We ran r2SCAN on a self-supporting film (orientation (0001), thickness 1.11 nm) of MoP in #187 (7 atomic planes, both outermost planes Mo, [1-100] transport at 300 K) (remark: not checked against measurements) and found that its ballistic electrical conductance per unit width with a rigid -0.2 eV shift of the Fermi level is 11.7 G₀/nm, its ballistic electrical conductance per unit width with a rigid -0.1 eV shift of the Fermi level is 10.5 G₀/nm, its ballistic electrical conductance per unit width with a rigid +0.1 eV shift of the Fermi level is 6.85 G₀/nm and its ballistic electrical conductance per unit width with a rigid +0.2 eV shift of the Fermi level is 8.46 G₀/nm.

We ran ωB97M(2) with measured sublimation enthalpies on the reaction Ru(CH2CHCHCH2)(PhEt)(g) + 2 (CH3)3CNH2(g) → Ru(s) + 9 C2H4(g) + 2 HCN(g) (PhEt: ethylbenzene) (remark: the same calculation in ωB97M-V missed its lab check) and found that its ΔH_298K for the reaction is 8.89 eV.

When a pair of neutral H and In atoms in vacuum (lowest electronic state obtained, classical binary collision, repulsive part of the potential only, hydrogen on indium at rest, incident energy in the lab frame) is calculated with scalar-relativistic r²SCAN (remark: not checked against measurements), the nuclear contribution to the stopping cross section at 101 eV is 1.93 eV Å², the nuclear contribution to the stopping cross section at 303 eV is 2.77 eV Å², the nuclear contribution to the stopping cross section at 1009 eV is 3.41 eV Å² and the nuclear contribution to the stopping cross section at 3026 eV is 3.27 eV Å².

We ran RPBE on r²SCAN geometries on vacancy-assisted cobalt migration in Cu in #225 (substituting for Cu, as a complex with a vacant Cu site) (remark: not checked against measurements) and found that its migration barrier in all three dimensions is 0.80 eV, its peak energy of the highest impurity–vacancy exchange step, measured from the most strongly bound impurity–vacancy pair is 0.80 eV and its vacancy–solute binding energy, positive for attraction is 0.02 eV.

We ran HSE06 (partly with r²SCAN force constants) + T-matrix and Boltzmann transport on Si on Ga's site in ZnInGaO4 in R3m (ordered model, charge +1, no free-carrier scattering, 1e20 defects/cm³) (remark: the same calculation in r2SCAN missed its lab check on dopants that give free carriers; the defect's scattering is probably a little low; the real, disordered material conducts heat much less well) and found that its mean defect-induced phonon scattering rate at 0.5 THz is 0.0047 ns⁻¹, its mean defect-induced phonon scattering rate at 1 THz is 0.067 ns⁻¹, its mean defect-induced phonon scattering rate at 1.5 THz is 0.34 ns⁻¹, its mean defect-induced phonon scattering rate at 2 THz is 1.2 ns⁻¹, its mean defect-induced phonon scattering rate at 3 THz is 26 ns⁻¹ and its mean defect-induced phonon scattering rate at 4 THz is 11 ns⁻¹.

When the nickel vacancy in Ni2Al3 in #164 is calculated with r2SCAN (remark: not checked against measurements), the migration volume along c is 6.8 Å3, the effective attempt frequency from the Vineyard formula, c direction is 6.4 THz and the unstable-mode frequency (magnitude) at the saddle point for diffusion along [001] is 5.1 THz.

When an interstitial lithium atom in bixbyite In2O3 in #206 (charge state +1, free-carrier scattering neglected, defect concentration 1 × 10²⁰ cm⁻³) is calculated with PBEsol (partly with r²SCAN force constants) + T-matrix and Boltzmann transport (remark: the same calculation in r2SCAN missed its lab check on dopants that give free carriers; the defect's scattering is probably a little low), the mean defect-induced phonon scattering rate at 0.5 THz is 0.0099 ns⁻¹, the mean defect-induced phonon scattering rate at 1 THz is 0.17 ns⁻¹, the mean defect-induced phonon scattering rate at 1.5 THz is 1.0 ns⁻¹, the mean defect-induced phonon scattering rate at 2 THz is 4.1 ns⁻¹, the mean defect-induced phonon scattering rate at 3 THz is 49 ns⁻¹ and the mean defect-induced phonon scattering rate at 4 THz is 49 ns⁻¹.

We ran DD-PBE0 on HSE06 geometries on a vacancy–silicon defect pair (V_N–Si_N) in β-Si3N4 (charge -1, spin 1/2, on the N site with 3 Si at a mean 1.74 Å and the N site with 3 Si at a mean 1.74 Å, about C1 symmetry, nucleus: Si with 2 N at 1.77 Å and 2 Si at 2.17 to 2.48 Å, 3.1 Å from the atom with the most spin) (remark: this charge is never the stable one) and found that its spin density integrated over the atom's Voronoi cell is 0.072 electrons.

We ran PBEsol + non-self-consistent spin-orbit coupling on rescaled r²SCAN geometries on a free-standing 3.01 nm thick (111) film of RhAl in Pm-3m (35 atomic layers, both faces Al-terminated, 300 K, current along [10-1]) (remark: not checked against measurements) and found that its ballistic electrical conductance per unit width with a rigid -0.2 eV shift of the Fermi level is 15.3 G₀/nm, its ballistic electrical conductance per unit width with a rigid -0.1 eV shift of the Fermi level is 15.9 G₀/nm, its ballistic electrical conductance per unit width with a rigid +0.1 eV shift of the Fermi level is 14.8 G₀/nm and its ballistic electrical conductance per unit width with a rigid +0.2 eV shift of the Fermi level is 15.9 G₀/nm.

When the initial uptake of bis(ethylcyclopentadienyl)ruthenium after the inhibitor bis(dimethylamino)dimethylsilane (100 Pa; a full layer wherever it stays) on bare Mo(110) vs. methylated a-SiO2 as a SiOCH model (2.8 nm⁻² Si-CH3, 1.4 nm⁻² OH) (p_precursor = 10 Pa) is calculated with transition-state theory on optB88-vdW//r²SCAN+rVV10 (no better than guessing on published processes) (remark: r2SCAN+rVV10 missed its lab check on sticking probabilities; first steps on ideal surfaces, not a film's selectivity; one patch of a glass that a learned potential made; the slab may have a lower form; this approach missed its lab check on selectivity; uptake on Mo(110) may be too high; uptake on SiOCH may be too high), the log10[uptake rate on Mo(110) / uptake rate on SiOCH] at 150 °C is 18.2, the log10[uptake rate on Mo(110) / uptake rate on SiOCH] at 250 °C is 13.6 and the log10[uptake rate on Mo(110) / uptake rate on SiOCH] at 350 °C is 10.6.

We ran LAK on r²SCAN geometries on an O atom (bonded to 2 In and 1 Zn; 2.48 Å from the defect) at interstitial H (charge -1; as H on metal; nearest metals In at 1.8 Å, Zn at 1.8 Å, In at 3.0 Å, Zn at 3.1 Å and Zn at 3.2 Å) in amorphous mixed oxide of indium, gallium and zinc in the atomic proportions 2:1:2 (remark: such values missed their lab check; a learned potential made the glass; usually not the lowest form at this charge) and found that its oxygen-17 quadrupolar coupling C_Q is 5.36 MHz.

We ran ωB97X-D3(BJ) on the homogeneous gas reaction SiH3N(CH3)2 + CH3 → SiH2N(CH3)2 + CH4 (abstraction route) and found that its interatomic distance R(C-H) of the newly created bond in the second product is 1.10 Å, its Mayer bond index for the C-H bond formed in the second product is 1.00 and its partial atomic charge of carbon in the second product (Hirshfeld method) is -0.17 e.